Calculated properties

## RuO2 [P42/mnm], (100) surface, 11.2 Å film
MACE-MPA-0 (machine-learned potential) results
E_surf: 1.31 J/m2

## Ti2TaW2Mo4(100) surface [C2/m], 12.7 Å film
HSE12s results
remark: doubtful: it includes the strain energy of another functional's geometry
E_surf: 3.33 J/m2

## Ra2GeO4 [I4/mmm], (001) surface, 20.0 Å film
hybrid DFT (HSE06) results
E_surf: 0.19 J/m2

## ordered Mg0.2Cd0.8O(001) surface [I4/m], 4.6 Å film
hybrid DFT (HSE06) results
E_surf: 0.64 J/m2

## MgZn2N2(10-11) surface [P-3m1], 7.7 Å film
PET-OMat-S (machine-learned potential) results
E_surf: 0.92 J/m2

## PdAuBi4 [P21/c], (001) surface, 10.2 Å film
r²SCAN+SOC results
remark: doubtful: it includes the strain energy of another functional's geometry
E_surf: 0.36 J/m2

## ScZr2Au6 [C2/m], (010) surface, 7.7 Å film
PET-MAD-S 1.6 (machine-learned potential) results
E_surf: 1.16 J/m2

## TiSi2-type RuAl2(010) surface, 12.0 Å film
HSE03 results
remark: doubtful: it includes the strain energy of another functional's geometry
E_surf: 2.66 J/m2

## CuSnSb(110) surface [F-43m], 4.6 Å film
DFT (r2SCAN) results
E_surf: 0.41 J/m2

## Sr6AlSb2(10-10) surface [P-62m], 7.5 Å film
PET-OMat-S (machine-learned potential) results
E_surf: 0.36 J/m2

## L12 Ni3Fe(311) surface [Pm-3m], 5.3 Å film
DFT (PBEsol) results
E_surf: 2.87 J/m2

## Cu2Zn3(100) surface [Fdd2], 4.3 Å film
DFT (PBEsol) results
E_surf: 1.10 J/m2

## B1 PuSb(001) surface, 15.4 Å film
DFT (r2SCAN) results
E_surf: 0.52 J/m2

## GdAlO3 perovskite(100) surface, 5.3 Å film
SevenNet-l3i5 (machine-learned potential) results
E_surf: 1.23 J/m2

## MoPt(101) surface [P4/mmm], 11.3 Å film
MACE-MPA-0 (machine-learned potential) results
E_surf: 1.94 J/m2

## RbCaCl3(100) surface [I4/mcm], 3.7 Å film
CHGNet 0.3.0 (machine-learned potential) results
E_surf: 0.23 J/m2

## BaMo2F8(010) surface [Immm], 4.2 Å film
SevenNet-l3i5 (machine-learned potential) results
remark: not the ground state
E_surf: 0.10 J/m2

## ScHfCu(100) surface [P4/nmm], 7.8 Å film
PET-MAD-S 1.6 (machine-learned potential) results
E_surf: 1.93 J/m2

## MnIr2Ni6(001) surface [P-1], 10.8 Å film
PET-OMat-S (machine-learned potential) results
remark: not the ground state
E_surf: 2.36 J/m2

## celestine (SrSO4), (001) facet, 6.9 Å film
MACE-MPA-0 (machine-learned potential) results
E_surf: 0.48 J/m2

## Fe4Pt5Ni(101) surface [P4/mmm], 10.6 Å film
hybrid DFT (HSE06) results
remark: doubtful: it includes the strain energy of another functional's geometry
E_surf: 1.87 J/m2

## Tl2ReCl6 [Fm-3m], (111) surface, 16.9 Å film
PET-OMat-S (machine-learned potential) results
remark: not the ground state
E_surf: 0.03 J/m2

## TiIrCoSi(110) surface [F-43m], 4.2 Å film
r²SCAN+SOC results
remark: not the ground state
E_surf: 2.06 J/m2

## RhNi3 [P63/mmc], (0001) surface, 8.2 Å film
DFT (PBEsol) results
E_surf: 2.17 J/m2

## Sr2TiO3F2(100) surface [P4/nmm], 3.8 Å film
r²SCAN+D3(BJ) results
E_surf: 0.76 J/m2

## Cs2PdH4(100) surface [P4_2/mnm], 12.2 Å film
DFT (r2SCAN) results
E_surf: 0.18 J/m2

## Co3Ni2Al5 [P4/mmm], (101) surface, 11.1 Å film
PET-OMat-S (machine-learned potential) results
E_surf: 2.45 J/m2

## Zr2Ir6B(111) surface [Fm-3m], 13.9 Å film
DFT (r2SCAN) results
E_surf: 2.56 J/m2

## La6GaSb2(10-10) surface [P-62m], 7.4 Å film
r²SCAN+D3(BJ)-ATM+SOC results
remark: doubtful: it includes the strain energy of another functional's geometry
E_surf: 0.99 J/m2

## Ba2Au6ZnGa [R-3m], (11-20) surface, 10.3 Å film
DFT (PBEsol) results
E_surf: 0.68 J/m2

## CrFe2Pd8 [C2/m], (100) surface, 13.2 Å film
r²SCAN+rVV10 results
remark: not the ground state; doubtful: it includes the strain energy of another functional's geometry
E_surf: 2.23 J/m2

## Pt6Ni2Al [C2/m], (001) surface, 7.7 Å film
EAM (force field) results
E_surf: 2.80 J/m2